First-principles data

C14H22CuN4 [P-1], at 0.5 GPa
functional: PBEsol+SOC
remark: doubtful
CBM effective mass: 4.52 m_e

orthorhombic Al<sub>4</sub>CuEu<sub>2</sub>Pt [Amm2]
functional: GGA-PBEsol
density ρ: 7.093 g/cc
average nearest-neighbor distance: 2.627 Å
lattice parameter along the a axis: 7.044 Å
b: 4.141 Å
lattice parameter c: 10.76 Å
average distance from the Eu site to its first coordination shell: 3.409 Å

CaCoF5 [C2/m], -2% biaxial strain in the (001) plane
functional: HSE
net magnetic moment μ: 0.00 μB/atom

hexagonal AuBiSr [P6<sub>3</sub>/mmc]
functional: PET-OMat-S (machine-learned potential)
c<sub>44</sub>: 16.20 GPa
VRH Poisson's ratio: 0.292
polycrystalline longitudinal sound velocity: 2.803 km/s
S-wave velocity of the polycrystalline material: 1.519 km/s
θ<sub>D</sub> from elastic constants: 161.4 K

monoclinic C<sub>6</sub>H<sub>3</sub>Cl<sub>3</sub> [C2/c]
functional: PET-OMat-S+D3(BJ) (machine-learned potential)
mean atomic volume: 14.5 Å3/atom

rhombohedral Ga<sub>5</sub>Ni<sub>2</sub>RhRu<sub>2</sub> [R-3m]
functional: SevenNet-l3i5 (machine-learned potential)
mean atomic volume: 13.4 Å3/atom

tetragonal AgGa<sub>3</sub>Y<sub>2</sub>Zn<sub>4</sub> [P-4m2]
functional: OFR2
mean density of states in a window of roughly ±0.2 eV centred on E<sub>F</sub>: 0.332 states/eV per atom

monoclinic Al<sub>2</sub>S<sub>4</sub>Te [C2/m], shear strain of +3% between the [010] and [100] directions
functional: LDA
CBM effective mass: 0.38 m_e

tetragonal MnNi<sub>4</sub>Pt<sub>3</sub> [P4/mmm]
functional: LDA
remark: not the ground state; doubtful: the cell isn't fully relaxed
net magnetic moment μ: 0.30 μB/atom

orthorhombic Hf<sub>2</sub>SiZn<sub>3</sub> [Fmmm]
functional: r2SCAN+SOC
mean density of states in a window of roughly ±0.4 eV centred on E<sub>F</sub>: 0.297 states/eV per atom

monoclinic As<sub>3</sub>BiSe<sub>6</sub> [P2<sub>1</sub>/m]
functional: GGA-PBEsol
mean atomic volume: 24.6 Å3/atom

orthorhombic HgMg<sub>3</sub>S<sub>4</sub> [Pmm2]
functional: M11-L
calculated VBM–CBM gap: 2.21 eV

orthorhombic AsNiV [Pnma]
functional: LDA
mean density of states in a window of roughly ±0.4 eV centred on E<sub>F</sub>: 0.906 states/eV per atom

TiNbAl6 [Cmme]
functional: GGA-PBEsol
spectral reflectance at 589 nm: 51.18 %
index of refraction at 589 nm: 4.571
extinction coefficient at 589 nm: 2.533
index of refraction at 193 nm: 0.854
extinction coefficient at 193 nm: 3.150

trigonal SSe<sub>3</sub>W<sub>2</sub> [P3m1]
functional: r2SCAN+D3(BJ)
calculated direct gap E<sub>g</sub>,dir: 1.337 eV

L12 Fe3Pt [Pm-3m], spins up-up-down
functional: GGA-PBEsol
remark: doubtful
mean density of states in a window of roughly ±0.2 eV centred on E<sub>F</sub>: 1.602 states/eV per atom
near-E<sub>F</sub> spin polarization: 36.70 %
total energy with respect to the ferromagnetically initialised state: 94.36 meV per Fe atom

hexagonal Al<sub>3</sub>Pd<sub>2</sub> [P6<sub>3</sub>/mmc]
functional: rMS-RPBEl
mean density of states in a window of roughly ±0.2 eV centred on E<sub>F</sub>: 0.408 states/eV per atom

monoclinic C<sub>10</sub>H<sub>8</sub>Br<sub>2</sub>Fe [P2<sub>1</sub>], P = 3 GPa
functional: LDA
calculated VBM–CBM gap: 2.66 eV

CO2 [R-3c], at 2 GPa
functional: mBEEF
calculated VBM–CBM gap: 7.54 eV

monoclinic Ge<sub>5</sub>Te<sub>7</sub> [C2/m]
functional: r2SCAN+rVV10
remark: doubtful
mean density of states in a window of roughly ±0.4 eV centred on E<sub>F</sub>: 0.510 states/eV per atom

tetragonal Ba<sub>2</sub>In<sub>7</sub>Li [P-4m2]
functional: GGA-PBEsol
mean atomic volume: 28.4 Å3/atom

rhombohedral AlCdSSb [R3m]
functional: PET-OMat-S (machine-learned potential)
G<sub>Hill</sub>: 22.10 GPa
Young's modulus E in the Hill approximation: 57.40 GPa
c<sub>11</sub>: 80.78 GPa
c<sub>12</sub>: 31.74 GPa
c<sub>13</sub>: 27.27 GPa
c<sub>33</sub>: 93.58 GPa

tetragonal Co<sub>4</sub>Pd<sub>4</sub>Pt [I4/mmm]
functional: PBEsol+DMFT
largest paramagnetic-state d-shell local moment at long times: 1.480 Bohr magnetons
maximum instantaneous local moment of a d shell: 1.853 Bohr magnetons
quasiparticle mass renormalization: 3.627

trigonal NiRu<sub>2</sub>Si<sub>2</sub> [P3m1]
functional: r²SCAN
remark: doubtful: it includes the strain energy of another functional's geometry
heat of formation: 0.03 eV per atom